transition state 1 in the aqueous-phase Sn–O scission of the SnO2 model cluster Sn(OH)F2-OSn(OH)3 by HF, 3 further explicit waters, etchant at 1 mol/L, a path on which the metal first binds the new group; at this point: Sn-F forms by B3LYP-D4/C-PCM => length of the Sn–O bond to the leaving group 2.057 Å, imag. freq. (abs. value) 59 cm⁻¹, interatomic distance r(Sn-F) for the developing bond 3.473 Å, forming bond–leaving group bond angle 67 deg
intermediate for Sn-O bond breaking in SnO2 wet etching by aqueous F⁻ (cluster model Sn(OH)3-OSn(OH)3), 4 further explicit waters, etchant at 1 mol/L, a path on which the metal first binds the new group; at this point: with the bond whole and a new group other than water on the metal by B3LYP-D4/C-PCM => length of the Sn–O bond to the leaving group 2.123 Å, d(Sn–F) of the new bond 2.051 Å, angle between the newly bound group and the leaving group at the reaction center 84 deg